- c-Hf₃N₄, Nb_{Hf} center, in equilibrium with the competing phases the host would decompose into: r²SCAN with HSE06 band edges E_f(q = +1, EF = E_VBM) -0.58 eV, E_f(q = 0, EF = E_VBM) 1.33 eV, E_f(q = -1, EF = E_VBM) 3.34 eV, E_f(q = -2, EF = E_VBM) 5.54 eV, E_f(q = -3, EF = E_VBM) 7.70 eV
- CdZn₃O₄ in Pmn2₁, orthorhombic, Znᵢ center, in the growth environment that most promotes this defect: r²SCAN with HSE06 band edges (remark: further charges may be stable) E_f(q = +2, EF = E_VBM) -1.60 eV, E_f(q = +1, EF = E_VBM) 0.30 eV